Simulation summary

## Ba6Mg2In (Fmmm), (100) surface, 6.1 Å film
BLYP results
workfunction: 0.8 eV

## YAu6Al(0 1 0) slab (C2/m, #12), slab thickness = 10.8 Å
DFT (PBEsol) results
workfunction: 4.5 eV

## YTi2Rh3(1 1 0) slab (P4/mmm, #123), slab thickness = 8.7 Å
r²SCAN+SOC results
workfunction: 3.8 eV

## Nb2Te3(1 0 0) slab (C2/m, #12), slab thickness = 12.4 Å
DFT-LDA results
workfunction: 4.8 eV

## Co4Pt3(0 0 1) slab (I4/mmm, #139), slab thickness = 12.5 Å
r²SCAN+rVV10 results
workfunction: 5.6 eV

## CeTeCl, slab model of the (001) surface, ca. 8 Å thick, outermost tellurium exchanged for selenium
DFT-LDA results
remark: doubtful
workfunction: 4.8 eV

## SrAu2Ga2Sn(11-20) slab (P-3m1, #164), slab thickness = 6.8 Å
HSE12s results
workfunction: 3.7 eV

## Zr2CrN3(0 1 0) slab (Immm, #71), slab thickness = 6.7 Å
r2SCAN meta-GGA results
remark: doubtful
workfunction: 2.9 eV

## Co3Si(1 0 0) slab (I4/mmm, #139), slab thickness = 5.3 Å
r2SCAN meta-GGA results
remark: doubtful
workfunction: 4.5 eV

## W5As4, slab model of the (110) surface, ca. 14 Å thick, outermost arsenic exchanged for antimony
rev-vdW-DF2 results
workfunction: 4.4 eV

## SrAg2Al2 (I4/mmm), (100) surface, 6.5 Å film
r2SCAN meta-GGA results
workfunction: 3.4 eV

## Sc2TiZn6(10-10) slab (P6/mmm, #191), slab thickness = 19.2 Å
r2SCAN meta-GGA results
workfunction: 4.3 eV

## PtIn5(1 0 0) slab (P21/m, #11), slab thickness = 4.2 Å
r²SCAN+SOC results
workfunction: 3.8 eV

## Pd2AsSe(0 0 1) slab (P21/c, #14), slab thickness = 8.5 Å
r2SCAN meta-GGA results
workfunction: 5.1 eV

## Ag5Al4(1 1 0) slab (I4/mmm, #139), slab thickness = 12.3 Å
HISS results
workfunction: 4.5 eV

## AgSn5(0 1 0) slab (Cmmm, #65), slab thickness = 14.7 Å
DFT (PBEsol) results
workfunction: 4.2 eV

## ε-dititanium nitride(1 1 0) slab, slab thickness = 13.9 Å
r2SCAN meta-GGA results
workfunction: 3.6 eV

## La2RhSe(11-20) slab (R-3m, #166), slab thickness = 8.2 Å
AM05 results
workfunction: 2.6 eV

## SrAu4ZnIn(1 0 0) slab (I-4m2, #119), slab thickness = 3.5 Å
HSE06 hybrid DFT results
remark: doubtful
workfunction: 4.8 eV

## V2AlN(11-20) slab (R-3m, #166), slab thickness = 8.6 Å
HSE06 hybrid DFT results
workfunction: 3.8 eV

## SrZn2InGa(0 1 0) slab (Imm2, #44), slab thickness = 8.7 Å
BLYP results
workfunction: 2.8 eV

## MnCo4Ni4(1 0 0) slab (I4/mmm, #139), slab thickness = 7.4 Å
DFT (PBEsol) results
workfunction: 4.6 eV

## MgZrNi2 (Amm2), (010) surface, 5.0 Å film
DFT-LDA results
workfunction: 4.2 eV

## LaCoBC(1 0 0) slab (P4/nmm, #129), slab thickness = 9.3 Å
HISS results
remark: doubtful
workfunction: 2.8 eV

## Fe4CoPdNi2(1 0 0) slab (I4mm, #107), slab thickness = 9.0 Å
DFT-LDA results
workfunction: 4.6 eV

## Hf6CuZn5(0 0 1) slab (Immm, #71), slab thickness = 20.7 Å
rev-vdW-DF2 results
workfunction: 4.5 eV

## Ru3Ir (P-6m2), (11-20) surface, 8.1 Å film
DFT-LDA results
workfunction: 4.9 eV

## Pt3GeBi5(10-10) slab (P31m, #157), slab thickness = 22.7 Å
HSE12 results
workfunction: 4.3 eV

## HfMoN2(1 0 0) slab (Pnma, #62), slab thickness = 10.9 Å
HSE12s results
workfunction: 4.5 eV

## BaSrIn(1 1 0) slab (F-43m, #216), slab thickness = 14.4 Å
r²SCAN+SOC results
workfunction: 2.7 eV

## NiSbO2(0 0 1) slab (C2221, #20), slab thickness = 9.8 Å
DFT (PBEsol) results
workfunction: 5.4 eV

## RuAl2(1 0 1) slab (I4/mmm, #139), slab thickness = 5.9 Å
r2SCAN meta-GGA results
workfunction: 4.4 eV